La2AlI3 (P-6m2, no. 187)
functional: r²SCAN
density: 4.88 g/cm³
energy above competing phases: 19 meV/atom
cohesive energy: 3.93 eV/atom
states at Fermi level: 0.22 per eV per atom